Computed values

arsenic [No. 136] by rev-vdW-DF2 (remark: doubtful) -> nearest-neighbor distance averaged over all atoms 2.443 Å, a-axis length 3.921 Å, c-axis lattice parameter 5.412 Å, average distance from the As site to its first coordination shell 2.443 Å
BaTl2Se2O8 [R-3m], +1.8% shear strain between [0001] and [11-20] by HSE06 -> nearest-neighbor distance averaged over all atoms 1.903 Å, shortest O–neighbor distance in the first coordination shell 1.639 Å, first-shell O bond distance (max.) 1.643 Å
Lu2SnTe [No. 122], on the lattice of In2SnTe by r2SCAN -> nearest-neighbor distance averaged over all atoms 2.848 Å, avg. NN distance at the Lu site (4 neighbors) 2.875 Å
VNi2Zn3 [No. 123], on the lattice of NbNi2Zn3 by r2SCAN -> nearest-neighbor distance averaged over all atoms 2.545 Å, avg. NN distance at the V site (12 neighbors) 2.752 Å
BaAuP [No. 119], on the lattice of SrAuP by PBEsol -> nearest-neighbor distance averaged over all atoms 2.667 Å, avg. NN distance at the Ba site (12 neighbors) 3.268 Å
Y3MnAl3Ga2 [No. 189], on the lattice of Y3MnAl3Si2 by r2SCAN -> nearest-neighbor distance averaged over all atoms 2.750 Å, avg. NN distance at the Ga site (9 neighbors) 2.864 Å
CsMnFeO6 [P-31m], on the lattice of CsMnOsO6 by r2SCAN -> nearest-neighbor distance averaged over all atoms 1.997 Å, avg. NN distance at the Fe site (6 neighbors) 1.865 Å
hexaindium heptasulfide [No. 11], +1.6% uniaxial strain along [010], other dimensions held by r2SCAN -> nearest-neighbor distance averaged over all atoms 2.607 Å, shortest In–neighbor distance in the first coordination shell 2.525 Å, first-shell In bond distance (max.) 3.120 Å